amorphous gallium-zinc oxide (1:2 Ga:Zn), Zn atom (bonded to 4 O; 3.31 Å from the defect) at an O vacancy (charge +2; the missing O was bonded to 1 Ga and 2 Zn; nearest metals Zn at 2.3 Å, Zn at 2.6 Å, Ga at 2.9 Å, Zn at 3.1 Å and Zn at 3.1 Å) by r2SCAN (remark: not checked against measurements; a learned potential made the glass; without the cell's charged background, about 0.2 eV higher per unit of positive charge; with the core hole its sign may differ) → initial-state chemical shift of the Zn 1s binding energy from its mean in the defect-free film 0.09 eV, Zn 1s binding energy shift in the initial-state approximation, relative to the same atom without the defect 0.03 eV
beta-gallium oxide, palladium substitutional on gallium (PdGa), on the Ga site with 6 O neighbours at a mean 2.00 Å, net spin 1 μB at charge 0 and 2 μB at charge -1 by HSE06 + one-dimensional multiphonon theory (remark: such values missed their lab check badly, and real capture can be far faster) → electron capture cross section by direct multiphonon emission at room temperature for the defect in charge state 0 7.4e-16 cm², electron capture cross section by direct multiphonon emission at 150 K for the defect in charge state 0 1.1e-15 cm², electron capture cross section by direct multiphonon emission at 450 K for the defect in charge state 0 5.6e-16 cm², direct multiphonon rate coefficient for electron capture at room temperature into the defect with initial charge q = 0 1.7e-08 cm³/s, thermal activation energy of σn near 300 K, electron capture at q = 0 -0.02 eV
hydroxylated (0001) surface of hexagonal La2O3 with 10.0 OH groups per nm², Ti atom (in Cl3Ti; bonded to 3 Cl, and to 3 O of the surface) of the adsorbed product of the step O-H* + TiCl4 → O-TiCl3* + HCl, coverage 0.83 per nm² by r2SCAN ΔSCF on r2SCAN+rVV10 geometries (remark: not checked against measurements; one of several forms of this termination; the surface is metastable, as it has a lower form; the product may have lower forms; a little less sure, as it converged slowly; less sure for a transition metal in a compound) → Ti 2p3/2 BE shift from Ti with 4 bonded Cl neighbors in TiCl4 vapor -3.81 eV, Ti 2p3/2 final-state shift (screening part only) vs. Ti bonded to 4 Cl in TiCl4(g) -1.54 eV
4H-silicon carbide, hydrogen–silicon defect pair (H_i–Si_C), on the hexagonal site of C, net spin 0 μB at charge +1 and 1 μB at charge 0, in a metastable form at charge +1 by HISS (remark: one charge is never the lowest (negative U); one vibration describes it poorly; from an extrapolated curve; such barriers missed their lab check, and real ones can be far lower) → classical electron capture barrier at charge +1 from the configuration coordinate diagram 0.04 eV, Marcus electron-capture barrier, q = +1 0.00 eV, ΔEb for hole capture, q = 0 (classical, from potential energy curves along the configuration coordinate) 1.52 eV, Marcus activation energy for hole capture by the defect in charge state 0 0.17 eV
fluorinated m-HfO2(-111) slab with 18.3 F atoms per nm² of surface, C atom (bonded to H, N and 2 C; one of 2 alike) of intact adsorbed SiH3(NiPr2), coverage 0.76 per nm² by PBEsol ΔSCF on r2SCAN+rVV10 geometries (remark: not checked against measurements; the surface is metastable, as it has a lower form; a bond of the surface opens) → core-level C 1s binding-energy shift (relative to C bonded to H, N and 2 C in gaseous SiH3(NiPr2)) -0.01 eV
WCl6 on silicon-terminated tetragonal WSi2(112) with a pre-existing N(CH3)2 coverage of 3.2 per nm², 1.24 nm² cell by optB88-vdW//rev-vdW-DF2 (remark: the same calculation in rev-vdW-DF2 missed its lab check on clean surfaces; it may split as it lands; an adsorbed state may be short-lived) → E_ads − E_ads(clean surface), positive if weaker 0.01 eV
Si(100)-(2×1) with H-Si-Si-H surface dimers, reaction Si-H* + Cu(acac)2 → Si-Cu(acac)* + Hacac (ligand exchange on a hydrogen-ended surface), 1.18 nm² cell by HSE06-D3(BJ)//r2SCAN+rVV10 (remark: not checked against measurements; crowded by its periodic images) → transition-state energy relative to the adsorbed state 1.42 eV, energy of the transition state above the separated reactants 0.56 eV, reverse activation barrier measured from the adsorbed final state 1.00 eV, overall activation energy, largest rise from any state to a later one, with desorption included 1.42 eV
initially bare Al(111), then modified (added H: 10.9 per nm²), recoil ejection of AlH from the surface, kick along the outward normal to the group AlH as a whole, which has 3 Al-Al and 3 Al-H bonds to the surface and whose Al lies 1.58 Å below the highest atom, 0.83 nm² cell at 0 K, one trajectory after a recoil of 4.123 eV, the departing fragment being the kicked atoms with any ligands that hung on them, less any that have broken away by r2SCAN molecular dynamics (remark: the fragment may still share charge with the slab where its flight was stopped) → force pulling the departing fragment back at t = 9.92 fs 2.03 eV/Å, force pulling the departing fragment back at t = 21.53 fs 2.92 eV/Å, force pulling the departing fragment back at t = 36.63 fs -0.21 eV/Å, force pulling the departing fragment back at t = 52.77 fs -0.03 eV/Å, force pulling the departing fragment back at t = 69.83 fs 1.98 eV/Å, force pulling the departing fragment back at t = 94.53 fs 0.31 eV/Å